Simulation summary

With rVV10, we obtain for Al₂Cd₂S₂Se₃ (P3̄m1) an electron effective mass of 0.12 mₑ.
Calculations on ordered K₂S₀.₅Se₀.₅ (P4/mmm) with HSE yield an electron effective mass of 0.35 mₑ.
Calculations on BaRa3F8 (Pm-3m) with r²SCAN yield an electron effective mass of 0.46 mₑ.
With MS1, we obtain for BiTaK₂O₆ (Fm3̄m) an electron effective mass of 0.24 mₑ.
Calculations on Ca₅As₈ (C2/m) with GGA-PBEsol yield an electron effective mass of 0.37 mₑ.
With r²SCAN+rVV10, we obtain for ZnCdMgTe₃ (P6₃mc) an electron effective mass of 0.13 mₑ.
With TASK, we obtain for GaSi₂HS (P3m1) an electron effective mass of 0.29 mₑ.
Calculations on ThCaBr₆ (C2/m) with HSE06+D3(BJ) yield an electron effective mass of 0.90 mₑ.